DFT results

Task: estimate the HSE06 hybrid DFT result for Ba3Sr9Bi4Br12 [R-3m].
Answer: magnetic moment per atom 0.00 μB per atom

Task: estimate the r2SCAN+rVV10 result for Ag2In2TeS3 [C2].
Answer: magnetic moment per atom 0.00 μB per atom

Task: estimate the r2SCAN+rVV10 result for Ba4 Ge1 Te2 [Pbam].
Answer: K0 25 GPa

Task: estimate the HSE06 hybrid DFT result for Ag1 F8 Ta1 [P-1].
Answer: calculated band gap 1.84 eV